Computed values

Calculations on monoclinic Mg₃CuZn₂As₄ (Pm) with r2SCAN yield a volume per atom of 19.0 Å3/atom.